Computed values

Crystal  Space group  Theory  Formation energy per atom [eV per atom]
Zr2V2C3  C2/m  r2SCAN  -0.8
Nb3GeC  Cmcm, no. 63  r2SCAN  -0.6